First-principles data

## cubic RuSi (Pm-3m), vacancy-mediated migration of Cu, substitutional on the Si site, paired with V_Si
r²SCAN results
Bader charge on Cu in the most stable configuration: 0.20 e
m_Cu, lowest-energy state: 0 μ_B
relaxation volume in the lowest-energy state: -6.5 Å³
nearest copper-ruthenium separation in the lowest-energy state: 2.56 angstrom
nearest copper-silicon separation in the lowest-energy state: 2.84 angstrom

## cubic Cu2O (Pn-3m), Mg–vacancy complex (Mg_Cu–V_O), q = -1
r²SCAN results
Bader charge of one Cu atom 1.1 Å from the defect center: 0.27 e
Bader charge of one O atom 1.2 Å from the defect center: -1.26 e
Bader charge of one O atom 2.4 Å from the defect center: -1.19 e
Bader charge of one Cu atom 2.4 Å from the defect center: 0.43 e
Bader charge of one Cu atom 2.8 Å from the defect center: 0.20 e
Bader charge of one O atom 2.8 Å from the defect center: -1.22 e

## α-cristobalite SiO2 (101) with silanol number αOH = 4.9 nm⁻² (single silanols), Cu atom (in CuH3N2; bonded to N, and to O of the surface) of the adsorbed product of the step O-Cu(hfac)* + N2H4 → O-Cu(NHNH2)* + Hhfac (earlier: Cu(hfac)2 binds at O-H and loses hfac as Hhfac), at a coverage of 0.61/nm²
r²SCAN on r²SCAN+rVV10 geometries results
remark: the product may have lower forms
ground-state Bader charge of Cu: 0.63 e
Cu Bader charge (core-hole state, incl. hole charge): 1.30 e
m_spin at the Cu site (ground state): 0.12 μ_B
Cu atomic spin moment (core-hole state): 0.02 μ_B
increase in the adsorbate's Bader electron population with the core hole (an overestimate of the charge transfer): 0.16

## monoclinic HfO2 (P21/c), Sc–Cu complex (Sc_Hf–Cu_i), charge +2, atom: Cu with 4 O at 1.82 to 1.84 Å, 1 Sc at 2.55 Å and 1 Hf at 2.60 Å, part of the defect
r²SCAN results
ground-state Bader charge of Cu: 1.14 e

## clean Cu(100), surface Cu atom (bonded to 8 Cu, and to N of the adsorbate; 0.1 Å above the adsorbate-free surface's top heavy atom) beside intact adsorbed NH3, at a coverage of 0.99/nm²
r²SCAN on r²SCAN+rVV10 geometries results
ground-state Bader charge of Cu: 0.18 e
Cu Bader charge (core-hole state, incl. hole charge): 0.68 e

## hexagonal TaN (P-62m), Cu interstitial migration
r²SCAN results
Bader charge on Cu at the saddle point: -0.06 e
transition-state copper magnetic moment: 0 μ_B
relaxation volume ΔV_rel at the transition state: 15.0 Å³
d_min(Cu-N) at the TS: 1.78 angstrom
d_min(Cu-Ta) at the TS: 2.12 angstrom

## cubic OsAl (Pm-3m), vacancy-mediated migration of Cu, substitutional on the Os site, paired with V_Os
r²SCAN results
Bader charge on Cu in the most stable configuration: -0.68 e
m_Cu, lowest-energy state: 0 μ_B
relaxation volume in the lowest-energy state: -1.9 Å³
nearest copper-aluminum separation in the lowest-energy state: 2.60 angstrom
nearest copper-osmium separation in the lowest-energy state: 2.94 angstrom